ScGaAlP3 (C222)
functional: PBEsol
alloy formation enthalpy from the C222 parent compounds Ga2AlP3 and Sc2AlP3: 42.16 meV atom⁻¹